[r2SCAN on r2SCAN+rVV10 geometries] pristine C54 TiSi2(001), reacted AsH3 (split into AsH2 (on Si and Ti) and H (on Si and Ti)), adsorption density 0.64 nm⁻² (remark: the thin slab distorts; the surface is metastable, as it has a lower form; other products may be lower): WF after adsorption = 3.72 eV
[optB88-vdW//rev-vdW-DF2] the reaction Mo(CH2CHCH2)Cp(CO)2* → Mo(CH2CHCH2)Cp(CO)* + CO* on Mo(110) precovered with 11.4 H per nm², 1.75 nm² cell (remark: the same calculation in rev-vdW-DF2 missed its lab check on clean surfaces' barriers; no saddle, as the path falls straight to the products): E_max of the proposed path vs. gas-phase reactant = -2.86 eV
[r2SCAN ΔSCF] α-SnO, pair made of a H interstitial and a Sn monovacancy, charge -1, atom: O with 3 Sn at 2.10 to 2.13 Å, 2.5 Å from the defect (remark: such values missed their lab check): O 1s core-level shift (CLS) referenced to the ideal bulk crystal = -0.59 eV, O 1s initial-state CLS vs. defect-free bulk = -0.75 eV, core-hole screening component of the oxygen 1s XPS chemical shift vs. the defect-free crystal = 0.16 eV
[PBE0-D3(BJ)//ωB97X-D3(BJ)] gas-phase dissociative ionization e⁻ + HfBr(NMe2)3 → Hf(NMe2)3⁺ + Br + 2 e⁻ (remark: not checked against measurements): thermodynamic threshold (T = 0 K) = 10.22 eV
[LAK on r2SCAN geometries] amorphous In-Ga-Zn oxide (In:Ga:Zn = 2:3:1), O vacancy (charge +1) (remark: not checked against measurements; a learned potential made the glass; such forms are almost never the stable ones; some sites may ionize in a larger cell; some sites aren't minima in HSE06): rms width of the whole ESR spectrum from In, Ga and H hyperfine splittings (mean of 26 sites) = 228.6 mT, rms width of the whole ESR spectrum from In, Ga and H hyperfine splittings (smallest of 26 sites) = 9.0 mT, maximum standard deviation of the full EPR spectrum due to In, Ga and H hyperfine coupling among 26 sites = 709.8 mT, standard deviation (1σ) across 26 sites of the overall rms ESR linewidth from In, Ga and H hyperfine coupling = 210.1 mT
[scalar-relativistic r2SCAN] pair of neutral Sr and Pd atoms in vacuum, lowest unrestricted SCF solution located: net unpaired electron count at an internuclear distance of 0.8 Å = 0.00, net unpaired electron count at an internuclear distance of 0.9 Å = 0.00, net unpaired electron count at an internuclear distance of 1 Å = 0.00, net unpaired electron count at an internuclear distance of 1.1 Å = 0.00, net unpaired electron count at an internuclear distance of 1.2 Å = 0.00, net unpaired electron count at an internuclear distance of 1.3 Å = 0.00
[transition-state theory on optB88-vdW//r2SCAN+rVV10] pristine Cu(111), reaction SiMe2(C2H4CF3)(NMe2) → C7H15F3NSi* + H* (by C-H scission; SiMe2(C2H4CF3)(NMe2) = (dimethylamino)dimethyl(3,3,3-trifluoropropyl)silane), supercell area 0.88 nm², p_gas = 10 Pa (remark: r2SCAN+rVV10 missed its lab check on sticking probabilities; crowded by its periodic images): activation energy for reaction out of the adsorbed state from the Arrhenius equation at 250 °C = 0.84 eV, log10 of the rate constant from the adsorbed state in s⁻¹ at 250 °C = 5.3, log10(k_−1/s⁻¹) for the reverse step at 250 °C = 11.3, log10 of the reaction probability at 250 °C = -4.8
[B2GP-PLYP-D3(BJ)//ωB97X-D3(BJ)] electron attachment to an isolated SeH(CF3) molecule with dissociation into neutral SeH and the CF3⁻ anion (remark: not checked against measurements): thermodynamic threshold (T = 0 K) = 0.96 eV
[r2SCAN+rVV10 + harmonic transition-state theory on rescaled rev-vdW-DF2 geometries and vibrations] outward migration of nitrogen at Rh(111), N adlayer at 5.3 at./nm² (3 at./cell), only the most weakly held atom starting below the surface, from its energetically preferred site within a depth of 2.15 Å to its preferred surface site (remark: not checked against measurements; the slab may have a lower magnetic state): decimal logarithm of the rate constant k in reciprocal seconds at 200 °C = 6.1, decimal logarithm of the rate constant k in reciprocal seconds at 300 °C = 7.3, decimal logarithm of the rate constant k in reciprocal seconds at 400 °C = 8.2
[r2SCAN+rVV10] organosilicate glass (SiCOH) with one methyl group to three Si (modelled as Si30C10O55H30), one Cl2 molecule, at one cell's bottleneck, in a ring of 13 Si and 13 O atoms, centred 1.66 Å from the nearest atom of the undisturbed glass, closest contact Cl to H 2.61 Å, at the transition state (remark: the glass is a bond-switching model; a lower path may be missing): maximum guest harmonic frequency in the frozen-host approximation = 560 1/cm, 2nd highest harmonic frequency of the guest (host atoms fixed) = 140 1/cm, 3rd highest harmonic normal-mode frequency of the gas species with the glass network fixed = 110 1/cm, 4th largest harmonic wavenumber of the guest species with the host immobilized = 90 1/cm, 5th largest harmonic wavenumber of the guest species with the host immobilized = 90 1/cm
[RPBE at r2SCAN's lattice] quartz (SiO2) [P3221], H interstitial, charge -1, C1 symmetry, local vibrational mode: the 3rd highest of 3, in a phonon gap (remark: its lab check passed, but had no case like this): harmonic frequency ω = 953 1/cm
[hybrid DFT (HSE06)] Al adatom on free-standing monolayer h-BN (remark: the conduction band edge is a weakly bound state; such values missed their lab check): donor level (0/+) below Ec = 3.18 eV, acceptor level (-/0) below Ec = 0.27 eV
[DFT (PBEsol)] Ir 2-atom cluster supported on TiN(111) with a complete NH layer occupying the next layer of N sites, lowest-energy structure found, unreacted with the surface (remark: the same calculation in r2SCAN+rVV10 missed its lab check; rests on an intact structure that is metastable against reacting with the surface; an idealized termination): Eb = [n E_adatom/slab − E_cluster/slab − (n − 1) E_slab]/n = -0.02 eV, detachment energy of one atom to an isolated adatom = -0.03 eV, energy per atom relative to the bulk metal = 3.96 eV, cohesive energy per atom of the adsorbed cluster, including its bonding to the surface, vs. free atoms (positive = bound) = 4.42 eV
[harmonic transition-state theory on optB88-vdW//rev-vdW-DF2] reaction Ru(CH2CHCHCH2)(PhEt)* + O* → Ru(CH2CHCHCH2)* + cyclo[C(CH2CH3)CH(O)CHCHCHCH]* on Ru(10-15), PhEt: ethylbenzene (remark: the same calculation in rev-vdW-DF2 missed its lab check on barriers; the path may rise further; a much lower path may exist; only an estimate, as no saddle converged): log10(kf/s⁻¹) at 200 °C, per site at unit coverages = -24.1, log10(kf/s⁻¹) at 300 °C, per site at unit coverages = -18.2, log10(kf/s⁻¹) at 400 °C, per site at unit coverages = -14.0, log₁₀(k_−1/s⁻¹), reverse step, per site with θ = 1 for each reacting adsorbate, T = 300 °C = -16.8
[HSEsol] ZnO, pair made of a Zn monovacancy and a F-for-O substitution, most stable geometry for each charge state (remark: not checked against measurements): donor level (0/+) above Ev = 0.28 eV, pressure derivative of the (+1/0) level position above the valence-band maximum = -18 meV/GPa, d(EC − ET)/dp, +1/0 level = 32 meV/GPa
[ωB97M-V//ωB97X-D3(BJ)] gas-phase reaction Hf(CH3O)(MeCp)2(CH3) + cyclo[OSiH2OSiH2] → Hf(OSiH2OSiH2OCH3)(MeCp)2(CH3), second reactant: a molecular model of a siloxane ring of two Si; surface modeled: silica: Eckart tunnelling correction κ for the highest-energy TS at 100 °C = 1, Eckart tunnelling correction κ for the highest-energy TS at 200 °C = 1, Eckart tunnelling correction κ for the highest-energy TS at 300 °C = 1, Eckart tunnelling correction κ for the highest-energy TS at 400 °C = 1
[rev-vdW-DF2 on r2SCAN+rVV10 geometries] one Pt atom on free-standing monolayer 1H-WSe2 with one W vacancy (remark: not checked against measurements; leaving the opening costs more): penetration barrier from above, relative to the landing site = 0.11 eV, bottom-to-top penetration barrier (Eb) from the as-landed adsorbed state = 0.11 eV
[LAK on r2SCAN geometries] amorphous 1:1:2 indium-gallium-zinc oxide, O atom (bonded to 1 Ga and 2 Zn at 1.84 to 1.94 Å) (the higher in coupling of 2 such), no defects, quench #6 (remark: such values missed their lab check; a learned potential made the glass): ¹⁷O NMR quadrupolar coupling parameter C_Q = 5.05 MHz
[B2GP-PLYP-D3(BJ)//ωB97X-D3(BJ)] electron-induced dipolar dissociation of gaseous CHF2CF2CH2F into F⁻ and CHF2CFCH2F⁺, parent molecule: 1,1,2,2,3-pentafluoropropane (remark: not checked against measurements): thermodynamic threshold (T = 0 K) = 10.33 eV
[r2SCAN with HSE06 band edges] yttrium aluminum garnet (Y3Al5O12), Ti-for-Y substitution, dopant-favourable growth limit, (Δμ_Ti, Δμ_Y) = (-1.02, -3.17) eV with respect to the elements (remark: not checked against measurements): defect formation energy ΔHD,q (q = +1, EF = EV) = -2.43 eV, defect formation energy ΔHD,q (q = 0, EF = EV) = 0.87 eV, defect formation energy ΔHD,q (q = -1, EF = EV) = 5.88 eV, defect formation energy at mid-gap = 0.70 eV
[DD-PBE0] amorphous Ga2O3 containing one interstitial O2 molecule, adjacent to a void, where the charge 0 state is a triplet O2 molecule with no metal bound to either O (remark: a learned potential made the glass; not checked against measurements, and a related check on crystals missed; one site in one model): effective Hubbard correlation energy U of the defect = -0.63 eV
[r2SCAN+rVV10] Ge(110) surface with each topmost Ge atom bonded to one H atom, etch step (*Ge)(*GeH)2GeH + H2O(g) + NH3(g) → (*Ge)(*GeH)2Ge(OH) + H2(g) + NH3(g) (H2O replacing H, with NH3 as the proton's relay), in-plane cell area of 1.36 nm²: Ge-O distance at the transition state (a bond that the reaction forms) = 1.89 Å, N-H distance at the transition state (a bond that the reaction forms) = 1.03 Å, H-H distance at the transition state (a bond that the reaction forms) = 1.10 Å, oxygen–hydrogen separation in the transition state for the bond that breaks = 1.85 Å, nitrogen–hydrogen separation in the transition state for the bond that breaks = 1.21 Å, germanium–hydrogen separation in the transition state for the bond that breaks = 1.79 Å
[HSE06 ΔSCF on r2SCAN geometries] InGaZnO4 [P2/m], Zr-for-Ga substitution, Ga and Zn ordered in rows, charge +1, atom: O with 1 Ga at 1.89 Å, 2 Zn at 2.03 to 2.04 Å and 1 Zr at 2.21 Å, 2.2 Å from the defect (remark: such values missed their lab check): oxygen 1s core-electron binding energy minus its value at the same site in the defect-free lattice = 0.79 eV, O 1s BE shift referenced to the mean over O sites in the pristine host = 0.86 eV
[r2SCAN ΔSCF on HSE06 geometries] SiO2 on Si(001) (model 2), O atom (bonded to 2 Si at 1.59 Å with an angle of 163°; 3.6 Å from the defect's centre; 3.9 Å into the amorphous SiO2 from the interface) at an O vacancy (charge 0; 2.5 Å into the amorphous SiO2 from the interface) in a stack (remark: atoms' shifts narrowly missed their lab check; one small model of the interface): O 1s core-electron binding energy shift (ΔCEBE), zeroed at the interior average of the amorphous SiO2 film without the defect = -0.20 eV